Sb2Se25 (#5), far pair
functional: PBEsol
pair association energy (negative favors association): -0.086 eV

Te8I (#1), close pair
functional: rev-vdW-DF2
pair association energy (negative favors association): -0.513 eV

Sr3In6PbAs5 (P-62m), middle pair
functional: PBEsol
remark: doubtful
pair association energy (negative favors association): -0.248 eV

YTh3P7Cl (#1), close pair
functional: r²SCAN+SOC
remark: doubtful: it includes the strain energy of another functional's geometry
pair association energy (negative favors association): 0.636 eV

Hg9Zn9P2S16 (#8), far pair
functional: LDA
remark: doubtful: it includes the strain energy of another functional's geometry
pair association energy (negative favors association): 0.101 eV

Li4Pt4ZnGa7 (#71), close pair
functional: PBE
remark: doubtful: it includes the strain energy of another functional's geometry
pair association energy (negative favors association): 0.047 eV

Hf12As2S19Se3 (P1), close pair
functional: MACE-MPA-0+D3(BJ) (machine-learned potential)
pair association energy (negative favors association): -0.731 eV

AlGe10Si (#1), middle pair
functional: optB88-vdW
remark: doubtful: it includes the strain energy of another functional's geometry
pair association energy (negative favors association): 0.123 eV

Ge3Si12P (#1), middle pair
functional: LDA
remark: doubtful: it includes the strain energy of another functional's geometry
pair association energy (negative favors association): 0.029 eV

CoRu7Ge4Si4 (#1), far pair
functional: LDA
remark: doubtful: it includes the strain energy of another functional's geometry
pair association energy (negative favors association): -0.063 eV

In3Al5GaN9 (#8), close pair
functional: PET-OMat-S (machine-learned potential)
pair association energy (negative favors association): 0.009 eV

Al8GeP7 (P-4m2), far pair
functional: rVV10
remark: doubtful: it includes the strain energy of another functional's geometry
pair association energy (negative favors association): -0.216 eV

Si7P (R-3m), far pair
functional: MACE-MPA-0 (machine-learned potential)
pair association energy (negative favors association): -0.043 eV

Ti2Sn2AsSe7 (#156), middle pair
functional: PBE+D3(BJ)
pair association energy (negative favors association): -0.224 eV

In6Te7Se (#6), middle pair
functional: SevenNet-0 (machine-learned potential)
remark: doubtful: it includes the strain energy of another functional's geometry
pair association energy (negative favors association): 0.031 eV

MgCdZn4O5Cl (#1), close pair
functional: LDA
remark: doubtful: it includes the strain energy of another functional's geometry
pair association energy (negative favors association): 0.748 eV

Ga6Al12P3Si2As13 (P31m), middle pair
functional: PET-OMat-S (machine-learned potential)
pair association energy (negative favors association): 0.088 eV

Mg2Cd4Zn4TeS9 (#160), middle pair
functional: r2SCAN
remark: doubtful: the cells may differ in a second way, such as a distortion that only some of them made, so their differences needn't come from the stated change
pair association energy (negative favors association): -1.032 eV

Ga3Al9O16N2 (#1), close pair
functional: r²SCAN+D3(BJ)
remark: doubtful: it includes the strain energy of another functional's geometry
pair association energy (negative favors association): 0.489 eV

Li8BC7 (#2), middle pair
functional: r²SCAN+D3(BJ)
remark: doubtful: it includes the strain energy of another functional's geometry
pair association energy (negative favors association): -3.771 eV

Zn9Te8Cl (#8), middle pair
functional: PBE+D4+U
remark: doubtful: it includes the strain energy of another functional's geometry
pair association energy (negative favors association): 0.060 eV

Pt2Pd2Te7S (#8), close pair
functional: PET-MAD-S 1.6 (machine-learned potential)
pair association energy (negative favors association): -0.073 eV

Ge9Si11P (P1), far pair
functional: SevenNet-0 (machine-learned potential)
pair association energy (negative favors association): -0.032 eV

Li5CuNb2S8 (#115), far pair
functional: LDA
remark: doubtful: it includes the strain energy of another functional's geometry
pair association energy (negative favors association): 0.112 eV